Hf3N4 in R-3m / PBEsol / relative energy vs. the I-43d polymorph 51.63 meV per atom